Calculated properties

thermal ALD of Rh on Rh(211) from Rh(EtCp)(chd), then H2 (doses: 10 Pa for 2 s then 100 Pa for 10 s, with 5 s purges, chd: 1,3-cyclohexadiene) was studied in a mean-field microkinetic model on optB88-vdW//rev-vdW-DF2 (worse than guessing on published processes) (remark: this model missed its lab check; every site acts as a step edge in the model; the precursor already loosens a ligand as it lands; the model has no sink for the precursor's carbon, so any that stays limits growth; self-limited growth, with solid C favoured), where its net Rh GPC at 300 °C equals 0.99 atoms/nm².